Simulation summary

With LDA, we obtain for tetragonal GaNi2Sc3 (101) [P4/mmm, No. 123] (t_film = 12.0 Å) (remark: doubtful: it includes the strain energy of another functional's geometry) a surface formation energy of 1.92 J m⁻².
Calculations on monoclinic GaMg2Ba2 (010) [C2/c, No. 15] (t_film = 11.1 Å) with r2SCAN+D3(BJ) (remark: doubtful: it includes the strain energy of another functional's geometry) yield a surface formation energy of 0.69 J m⁻².
Calculations on hexagonal ZnCdMgSe3 (10-10) [P6_3mc, No. 186] (t_film = 7.2 Å) with LDA (remark: doubtful: it includes the strain energy of another functional's geometry) yield a surface formation energy of 0.46 J m⁻².
With PBEsol, we obtain for the (110) surface of HgSb2 [I41/amd] (10.3 Å film) a surface formation energy of 0.54 J m⁻².
Calculations on the (110) surface of Mn2FeGa [F-43m] (4.0 Å film) with MACE-MPA-0 (machine-learned potential) yield a surface formation energy of 1.71 J m⁻².
Calculations on the (10-10) surface of AgIn [P6/mmm] (8.2 Å film) with r2SCAN yield a surface formation energy of 0.53 J m⁻².
Calculations on tetragonal Al2RhNb (110) [P4/mmm, No. 123] (t_film = 8.3 Å) with PET-OMAD-S (machine-learned potential) yield a surface formation energy of 1.86 J m⁻².
Calculations on monoclinic InPdBa (001) [C2/m, No. 12] (t_film = 22.8 Å) with rev-vdW-DF2 (remark: doubtful: it includes the strain energy of another functional's geometry) yield a surface formation energy of 0.53 J m⁻².
Calculations on the (110) surface of K2NiO2 [I4/mmm] (11.1 Å film) with r2SCAN yield a surface formation energy of 0.24 J m⁻².
Calculations on rhombohedral AlZn4 (10-11) [R-3m, No. 166] (t_film = 9.6 Å) with PBEsol yield a surface formation energy of 0.93 J m⁻².
Calculations on tetragonal NiZnLaGe2 (100) [I-4m2, No. 119] (t_film = 4.1 Å) with r2SCAN+rVV10 yield a surface formation energy of 1.44 J m⁻².
Calculations on monoclinic AlAg3 (001) [C2/c, No. 15] (t_film = 4.7 Å) with EAM (force field) yield a surface formation energy of 0.95 J m⁻².